According to r2SCAN meta-GGA, tetragonal Pt2PdCa5 (space group I4/mcm, No. 140) has a g(E_F) of 0.37 per eV per atom.